DFT results

Task: estimate the ωB97M-V//ωB97X-D3(BJ) result for dissociative electron ionisation of isolated IrO(OH)2 (products: IrO(OH), OH⁺, 2 e⁻) (remark: not checked against measurements).
Answer: 0 K thermochemical limit for the reaction 15.93 eV

Q: What does LC-ωPBE-D3(BJ)/SMD//B3LYP-D4 give for NH4⁺-assisted Ga–O cleavage by aqueous HF2⁻ in the Ga(OH)2(H2O)-OGa(OH)2(H2O) model of Ga2O3 (3 additional explicit water molecules, 1 M preassociated etchant, incoming ligand binds to the metal first) (remark: this method missed its lab check; the change with temperature is unreliable; the metal has fewer neighbors than in many solids, so may react far more easily than its film; the metal may hold too few waters; ωB97M-V's barriers on metals are below measured ones; forms with a further bridge, which can be much lower, were left out)?
A: The lg(k/s⁻¹) per bond from Eyring theory at 80 °C and c(preassociated etchant) = 1 mol/L is 8.7.

Q: What does r²SCAN give for the 10 non-hydroxyl O atoms (those within 4 Å of the defect) at interstitial H (charge -1; as a hydroxyl; nearest metals In at 2.5 Å, Zn at 2.6 Å, Ga at 2.6 Å, In at 2.6 Å and In at 3.0 Å) in amorphous In-Ga-Zn-O (In:Ga:Zn = 2:1:1) (remark: not checked against measurements; a learned potential made the glass; it may ionize in a larger cell; metals trap two of the electrons, and in HSE06 such forms are almost never as stable as charge +1; includes a lasting rearrangement of the glass; without the cell's charged background, about 0.2 eV higher per unit of positive charge)?
A: The mean O 1s binding energy shift in the initial-state approximation, relative to the same atoms without the defect is -0.29 eV.

Task: estimate the r²SCAN result for a Si dangling bond (backed by two Si and one O) with P in place of the Si near the interface of HfO2/SiO2 on Si(001) (0.5 Å deep in Si, interface 4, bottom Si(001)/SiO2 interface) (remark: one site in one model; not checked against measurements).
Answer: passivation reaction energy (negative if exothermic) exchanging atoms with black P and Si (Fermi level at mid-gap of Si) -0.33 eV

Q: What does r²SCAN on PBEsol geometries give for randomly placed Al atoms on Ru sites in Ru [P63/mmc] (3.1 per 100 lattice sites)?
A: The approx. Ru share of PDOS(E_F) is 100 % and the approx. Al share of PDOS(E_F) is 0.0 %.

Task: estimate the detailed balance with unit sticking on r²SCAN+rVV10//rev-vdW-DF2 result for atomic Cl adsorbed on Si-terminated C49-TiSi2(021) (axes a < c < b) (remark: the same calculation in rev-vdW-DF2 missed its lab check on binding energies).
Answer: log₁₀ of the desorption rate coefficient in s⁻¹ at 200 °C -26.2, log₁₀ of the desorption rate coefficient in s⁻¹ at 300 °C -19.1 and log₁₀ of the desorption rate coefficient in s⁻¹ at 400 °C -14.1

Task: estimate the HISS result for F on O's site in amorphous In-Zn oxide (In:Zn = 1:5) (at an O site originally bonded to Zn at 1.90 Å, Zn at 1.91 Å, Zn at 1.92 Å, In at 2.30 Å) (remark: a learned potential made the glass; not checked against measurements; one site in one model; may include the glass's own relaxation; the ion has left its site, so it's more like an interstitial near a neutral vacancy).
Answer: (+/-) defect level below the bottom of the conduction band -0.23 eV

Q: What does RPBE + transition-state theory with a kT/h prefactor give for a regular Al-O bond near the interface of Al2O3 on GaN(0001) (1.6 Å into the amorphous Al2O3 from interface 1, the Ga face, (0001), of GaN against Al2O3, total charge 0, reaction: among the atoms of Al-O + HF, a step that breaks O-Al, Al-O and O-Al and forms Ga-O, O-Al, O-Al, O-Al, Al-O and Al-F) (remark: one path at one site in one model; a more direct path may be much lower; not checked against measurements)?
A: The log10 of the forward rate per second (at 125 °C) is 1.5, the log10 of the forward rate per second (at 400 °C) is 6.4, the log10 of the reverse rate per second (at 125 °C) is -0.4 and the log10 of the reverse rate per second (at 400 °C) is 5.3.

Task: estimate the ωB97M-V//ωB97X-D3(BJ) result for the gas-phase dissociation B(iPr)Cl2⁻ → BCl2 + iPr⁻ (remark: not checked against measurements).
Answer: energy of dissociation at 0 K 4.64 eV

Q: What does r²SCAN+rVV10 give for one H2O molecule in fluorinated silicate glass (SiOF) containing 7 at.% F (Si36F8O68 cell) (at the transition state in the bottleneck of one simulation cell, within a ring of 7 Si and 7 O, centered 2.08 Å from the nearest atom of the unperturbed glass, shortest contact H···O 2.17 Å) (remark: the glass is a bond-switching model; one of the path's saddles is unconfirmed, so the barrier may be too low)?
A: The 7th highest guest harmonic frequency in the frozen-host approximation is 250 cm⁻¹ and the 8th highest guest harmonic frequency in the frozen-host approximation is 210 cm⁻¹.

Q: What does r²SCAN give for P at the Σ9 symmetric tilt boundary with GB plane (114) and tilt axis [1-10] in bcc W (1 solute atom per 0.85 nm²) (remark: only its sign was checked against measurements)?
A: The Rice-Wang change in work of separation per solute atom, solute left in its as-cleaved position (negative if embrittling) is -1.36 eV and the change in the Griffith work of interfacial separation due to the solute (solute left at the site where cleavage finds it) is -0.26 J/m².

Q: What does HSE06 give for an N vacancy near the interface of SiO2 on the polar faces of GaN (5.9 Å into the GaN from interface 2, the N face, (000-1), of GaN against SiO2, at a site bonded to 4 Ga) (remark: one site in one model; a metastable level; this method missed its lab check)?
A: The (+2/+1) charge transition level above the VBM of GaN is 0.40 eV, the CTL (+2/+1) depth below the GaN CBM is 2.82 eV, the thermodynamic transition level ε(+2/+1) relative to the valence band maximum of amorphous SiO2 is 1.47 eV and the trap level (+2/+1) below E_C of a-SiO2 is 6.00 eV.

Q: What does ωB97M-V//ωB97X-D3(BJ) give for the CH3⁻ + I dissociation channel of gas-phase CH3I⁻ (a loose complex of fragments) (remark: not checked against measurements)?
A: The energy of dissociation at 0 K is 2.98 eV.

Task: estimate the ωB97M-V/SMD//B3LYP-D4 result for the sixth transition state in the aqueous cleavage of the Si-N bond of SiF3-N(SiH3)2 (a cluster model of silicon nitride) by water (helped by HF) (3 further explicit waters, etchant at 1 mol/L, associative path; at this point: Si-N breaks).
Answer: WBI(Si–N_leaving) 0.25, central Si atomic charge (IAO) 2.04 e and IAO atomic charge on the departing N atom -1.13 e

Task: estimate the r²SCAN+rVV10 result for Y/Ta co-substituted Hf0.5Zr0.5O2 (monoclinic, P21/c) with cation fractions of 6.25% and 6.25%, respectively (-2% biaxial strain relative to the polar phase's (001) plane, lowest-energy orientation for this phase, one Hf14Zr14Y2Ta2O64 SQS cell).
Answer: Ta effective coordination number 6.5, average first-shell bond length of Ta 2.028 Å, O effective coordination number 3.4 and average first-shell bond length of O 2.113 Å

Task: estimate the PBEsol on r²SCAN+rVV10 geometries result for RP Sr4Hf3O10 (stress-free P21/c crystal, undistorted RP cell directions, a no longer than b) (remark: this method missed its lab check; the Ruddlesden-Popper cell can't hold tilts that may lower it).
Answer: electronic dielectric constant along a 4.28, relative permittivity at optical frequencies for E ∥ b 4.28 and high-frequency relative permittivity parallel to the c axis 4.26